DFT results

PbSe (I4/mmm); GW (G0W0 from HSE06); calculated band gap 0.83 eV [experiment: PbSe (cubic, Fm-3m): band gap = 0.28 eV]